DFT results

Calculations on rhombohedral PbCdS2 (R-3m) with HSE06 hybrid DFT yield a theoretical energy band gap of 1.57 eV.
With GGA-PBE, we obtain for orthorhombic SnGeO2S2 (Cmmm) (at a pressure of 4 GPa) a theoretical energy band gap of 0.00 eV.
Calculations on Ba2FeNbO6 (P4/mmm) with vdW-DF-C09 yield a theoretical energy band gap of 0.00 eV.
With PBE0@PBE, we obtain for monoclinic HfZrCl8 (P2) ((001) in-plane biaxial strain of +1.5%, no out-of-plane cell relaxation) a theoretical energy band gap of 6.02 eV.
With PBE0@PBE, we obtain for trigonal W2S3Se (P3m1) (biaxially strained by -1.2% in the (0001) plane) a theoretical energy band gap of 1.94 eV.
With r2SCAN meta-GGA, we obtain for orthorhombic Na3Sb (trisodium antimonide) (Pmm2) (at the lattice parameters of Ag3Sb) a theoretical energy band gap of 0.00 eV. In the lab, unstrained Na3Sb (α, P63/mmc) shows a band gap of 1.1 eV.
Calculations on triclinic WMoTeSe3 (P1) with GW (G0W0 from PBE) yield a theoretical energy band gap of 1.21 eV.
With GGA-PBE, we obtain for orthorhombic PbSnSTe (Pmm2) (biaxially strained by +0.5% in the (001) plane) a theoretical energy band gap of 0.00 eV.